DFT results

crystal; space group; theory; volume [Å³/atom]
Al2AgMg2; C2/m; DFT-r2SCAN; 18.5